formula, space group, method, result
AlFeMn, #107, r2SCAN meta-GGA, interband ε2 (3 eV) 11; interband ε2 (5 eV) 6.8
Ru7Co, #187, r2SCAN meta-GGA, mean Bader charge (Co) 0.19 e; mean Bader charge (Ru) -0.03 e
CdC5ONH5Cl2, C2/c, HSE06 hybrid DFT, theoretical band gap 4.57 eV
In2MnF8, #12, r²SCAN+U, hole mass (at 25° from [101]) 5.5 m_e; hole mass (along b) 16 m_e; hole mass (at 5° from [10−1]) 20 m_e
Zn7Au4La3, #12, r2SCAN meta-GGA, states at the Fermi level per eV per atom of its element (La 5d) 0.96; states at the Fermi level per eV per atom of its element (La 4f) 0.11; states at the Fermi level per eV per atom of its element (Au 5d) 0.062; states at the Fermi level per eV per atom of its element (Zn 3d) 0.007
Ir2RhTa, #123, r2SCAN meta-GGA, plasma frequency 5.40 eV; rms Fermi velocity 6.98 ×10⁵ m/s; resistivity times mean free path 12.4 ×10⁻¹⁶ Ω m²; lowest plasma frequency 5.19 eV; highest plasma frequency 5.50 eV; resistivity times mean free path along best axis 12.0 ×10⁻¹⁶ Ω m²
BeBiKF6, #11, r2SCAN meta-GGA, electron effective mass 1.90 electron masses
Pd8AgBi2, Immm, r2SCAN meta-GGA, states at the Fermi level 0.41 per eV per atom
CrTeS, #166, r²SCAN+rVV10, magnetic moment 0.85 μB per atom
Fe3MnB4, #25, r2SCAN meta-GGA, colour CIELAB (L*) 77; colour CIELAB (a*) -1; colour CIELAB (b*) 4; colour CIELAB (C*) 4
Pd3NiZrHf2As4, #6, r2SCAN meta-GGA, nearest neighbours (Ni–As) 2.39 Å; nearest neighbours (Pd–As) 2.45 Å; nearest neighbours (Zr–As) 2.65 Å; nearest neighbours (Hf–As) 2.72 Å
dipotassium manganate, #62, r²SCAN+U, site moments (Mn) 0.81 μB
LaPb2KSe4, #10, r²SCAN+rVV10, formation energy -1.33 eV per atom
W2CrKO8, #164, r²SCAN+U, electron effective mass 3.20 electron masses
Heusler AlNbCo2, -, r2SCAN meta-GGA, mean Bader basin volume (Co) 16.0 Å³; mean Bader basin volume (Nb) 13.3 Å³; mean Bader basin volume (Al) 7.0 Å³
ZnBiRbO3, #11, r2SCAN meta-GGA, electron mass (along b) 0.39 m_e; electron mass (at 2° from the normal to the ab plane) 0.75 m_e; electron mass (at 2° from a) 17 m_e